Simulation summary

GdPd2In (Fm-3m), (110) surface, 4.8 Å film; HISS; net magnetization 1.80 Bohr magnetons per atom
Gd2S3 (Pnma), (001) surface, 7.5 Å film; TM; net magnetization 2.80 Bohr magnetons per atom
(101) Cu2CoBr4 surface (I-42m, no. 121), 9.9 Å thick film; DFT (PBEsol); net magnetization 0.43 Bohr magnetons per atom
HfNi5 (F-43m); HSE12s; net magnetization 0.50 Bohr magnetons per atom
(10-11) Ni2H surface (P-3m1, no. 164), 9.6 Å thick film; HSE12s; net magnetization 0.62 Bohr magnetons per atom
Ti2Cu3Al (P63/mmc); DFT (PBEsol); net magnetization 0.44 Bohr magnetons per atom
(001) scandium chromite surface (Pnma, no. 62), 10.0 Å thick film; r2SCAN meta-GGA (remark: not the ground state); net magnetization 0.60 Bohr magnetons per atom
copper sulphate (P21/m, no. 11), 2D form, 3 layers thick; rev-vdW-DF2 (remark: not the ground state); net magnetization 0.17 Bohr magnetons per atom
MoBiF6 (R-3, no. 148); DFT (PBEsol); net magnetization 0.38 Bohr magnetons per atom
(110) Ti3Co2Cu surface (P4/mmm, no. 123), 4.2 Å thick film; r2SCAN meta-GGA; net magnetization 0.08 Bohr magnetons per atom
(11-20) RbCrSe2 surface (R3m, no. 160), 3.8 Å thick film; SCAN+rVV10; net magnetization 0.75 Bohr magnetons per atom
Y6MnSn2, (10-10)-cut slab, film thickness ~14 Å, plane indexed on the ordered lattice, Ge replacing the outermost Sn atoms; HSE06 hybrid DFT; net magnetization 0.01 Bohr magnetons per atom
(100) CoAl2TeO8 surface (Cmmm, no. 65), 9.2 Å thick film; HSE12s; net magnetization 0.08 Bohr magnetons per atom
(001) Ba2VO4 surface (I4/mmm, no. 139), 6.6 Å thick film; DFT-LDA; net magnetization 0.10 Bohr magnetons per atom
Ru3Ir2Co (P-3m1, no. 164); BEEF-vdW; net magnetization 0.24 Bohr magnetons per atom
(100) orthorhombic gadolinium orthoaluminate surface, 10.6 Å thick film; DFT (PBEsol); net magnetization 1.40 Bohr magnetons per atom
Co2Pt2NiAl, (110)-cut slab, ~8 Å thick; DFT-LDA; net magnetization 0.57 Bohr magnetons per atom
(100) uranium nitride chloride surface (P4/nmm, no. 129), 7.6 Å thick film; PBEsol+SOC; net magnetization 0.55 Bohr magnetons per atom
Cr2PdTe6 (P-31m, no. 162), 2D form, 2 layers thick; r2SCAN+rVV10; net magnetization 0.60 Bohr magnetons per atom
(110) LiTiFePt surface (F-43m, no. 216), 6.2 Å thick film; DFT-LDA; net magnetization 0.32 Bohr magnetons per atom
Sc4FeGa3 (P4/mmm), (110) surface, 6.8 Å film; r2SCAN meta-GGA; net magnetization 0.07 Bohr magnetons per atom
(101) Rh4CoAl5 surface (P4/mmm, no. 123), 11.6 Å thick film; DFT (PBEsol); net magnetization 0.00 Bohr magnetons per atom
CaCoF4 (I41/a), (001) surface, 5.5 Å film; r2SCAN meta-GGA; net magnetization 0.50 Bohr magnetons per atom
Fe6ZrGe4 (R-3m, no. 166); DFT-LDA (remark: not the ground state); net magnetization 1.32 Bohr magnetons per atom